DFT-LDA gives Mn at the Hg position in Cu2HgSnTe4 (I-42m) (1/4 substitution) a calculated energy gap between occupied and unoccupied states of 0.000 eV. r2SCAN meta-GGA gives Sb substituting for Te (next to 4 Hg) in MgCd2Hg2Te5 (F222) (1 in 15) an a of 6.513 Å, a cell parameter along the b axis of 6.508 Å, a c-axis length of 32.98 Å, an avg. dopant–NN distance (4 neighbors) of 2.739 Å and an atomic volume change ΔΩ/Ω0 of -0.279 %. HSEsol predicts that a neutral vacant H site (site 2 of 3) in CoC6N6H8O2 (C2/m) (46-atom host supercell) has a calculated energy gap between occupied and unoccupied states of 2.134 eV, a total magnetization of the cell of 7 Bohr magnetons and a maximum local spin moment of 2.982 Bohr magnetons. r2SCAN meta-GGA predicts that BaPdP (P213) has an electronic density of states near the Fermi level (within about 0.4 eV) of 0.411 states/eV per atom. DFT (PBEsol) predicts that a neutral O vacancy (site 2 of 8) in CaLa3Ti4O12 (Pm) (40-atom cell, from the pure elements) has a formation energy of 6.22 eV. MACE-MPA-0 (machine-learned potential) gives AgBiOSe (P4/nmm) an atomic volume of 19.5 Å³ per atom. DFT (PBEsol) gives InGa2Al5N8 (C222) an absorption edge at α = 10 μm⁻¹ of 3.812 eV, a reflectance R at λ = 589 nm of 17.71 %, a refractive index at 589 nm of 2.453, an extinction coefficient k at 589 nm of 0.000, a refractive index at 193 nm of 2.699 and an extinction coefficient k at 193 nm of 1.372. HSEsol gives a two-dimensional structure of scandium oxide bromide (Pmmn) (1L) a calculated VBM–CBM gap of 4.74 eV. DFT (PBEsol) predicts that HgZn3STe3 (P3m1) has an atomic volume of 27.2 Å³ per atom. r2SCAN meta-GGA predicts that N substituting for O (site 3 of 4) in Cu2SO5 (C2/m) (1 in 20) has a ΔE_sub of 4.55 eV. PET-OMat-S (machine-learned potential) predicts that Pd4Fe3Pt5Co4Ni4 (I4mm) has an atomic volume of 13.2 Å³ per atom. rVV10 gives a sheet of Mo2SSe2Te (Cm) (1 layer) (remark: doubtful) an ionization potential (IP) of 5.47 eV. BEEF-vdW gives a neutral vacant Ni site (site 3 of 3) in CoPt3Ni2 (C2/m) (36-atom host supercell) an electronic density of states near the Fermi level (within about 0.4 eV) of 1.286 states/eV per atom, a spin polarization near EF of -45.33 % and a maximum local spin moment of 1.996 Bohr magnetons. DFT (PBEsol) gives a slab model of the (10-10) surface of SrPt2CuSi2 (~11 Å thick, indexed on the ordered crystal's axes, outermost Pt replaced by Co) an electronic density of states near the Fermi level (within about 0.2 eV) of 0.707 states/eV per atom and a maximum local spin moment of 0.924 Bohr magnetons. DFT (PBEsol) predicts that Ti at the Sn position in L12 Pt3Sn (1/8 substitution) has an electronic density of states near the Fermi level (within about 0.4 eV) of 0.363 states/eV per atom. HSEsol gives silicon(IV) sulfide (P21/c) a harmonic mean of the directional hole effective masses of 1.392 mₑ. DFT (PBEsol) predicts that PbVAsO6(11-20) (P312) (slab thickness = 7.5 Å) has an E_vac − E_CBM of 5.16 eV. PET-OMAD-S (machine-learned potential) gives the (11-20) surface of TiAgIn (P63/mmc) (7.0 Å film) a surface energy per unit area of 1.24 J/m^2. AM05 gives CaAuSb(11-20) (P63mc) (slab thickness = 9.3 Å) an ionization potential (IP) of 3.40 eV. HSE06+D3(BJ) predicts that Sc substituting for Cu in CuC2N3 (Cmcm) (25% Sc) has a calculated widest band gap in the vicinity of the Fermi level of 1.757 eV and a calculated energy gap between occupied and unoccupied states of 0.000 eV. r2SCAN meta-GGA predicts that In2AsSb(110) (Pmc21) (slab thickness = 3.9 Å) has an E_vac − E_CBM of 3.58 eV. DFT (PBEsol) predicts that AgAs2(001) (P21/c) (slab thickness = 15.4 Å) has a surface energy per unit area of 0.84 J/m^2. HSE06 hybrid DFT predicts that SrAuZn3(100) (I4mm) (slab thickness = 4.3 Å) has a calculated VBM–CBM gap of 0.00 eV. PET-OMat-S+D3(BJ) (machine-learned potential) gives a sheet of CuI (P-3m1) (3 layers) a cleavage energy Ecl of 0.39 J/m^2. HSE06 hybrid DFT predicts that Sr2Cu3O5 (Cmmm) has an electronic density of states near the Fermi level (within about 0.4 eV) of 0.209 states/eV per atom. DFT (PBEsol) gives PdNiF2 (R-3m) a calculated VBM–CBM gap of 0.00 eV. r2SCAN meta-GGA predicts that a neutral Pt-on-Sn antisite in Pt7Sn (Fm-3m) (32-atom host supercell) has an average outward displacement of the defect's nearest neighbors of -0.005 Å and a maximum displacement of a host atom from its unrelaxed position of 0.005 Å. r2SCAN meta-GGA gives BaSr2Cu (R-3m) an a of 4.440 Å, a c-axis length of 33.04 Å, a ρ_calc of 3.321 g/cm³, an average distance from each atom to its closest neighbor of 3.430 Å and a shortest interatomic contact of 3.093 Å. r2SCAN meta-GGA gives O at the N position (next to 3 Mg and 3 Mo) in MgZnMo2N4 (P-3m1) (1/16 substitution) an a of 2.893 Å, a c-axis length of 10.90 Å, an avg. dopant–NN distance (6 neighbors) of 2.178 Å and an atomic volume change ΔΩ/Ω0 of 0.299 %. r2SCAN meta-GGA gives TaMo10(100) (C2/m) (slab thickness = 5.6 Å) an average distance from each atom to its closest neighbor of 2.555 Å, a vertical distance between the film's topmost and bottommost nuclei of 4.700 Å and a shortest interatomic contact of 2.487 Å. HISS gives the (111) surface of Y6Al2C (Fm-3m) (11.1 Å film) (remark: doubtful: it includes the strain energy of another functional's geometry) a surface energy per unit area of 1.05 J/m^2. PET-MAD-S 1.6 (machine-learned potential) gives CaLa4Y (P4/mmm) a wavenumber of the lowest-lying optical phonon at the Brillouin zone centre (negative if imaginary) of 30.84 cm^-1.